Simulation summary

- NaHoS2 (space group No. 166): HSE (remark: 4f levels left out) calculated bandgap 3.2 eV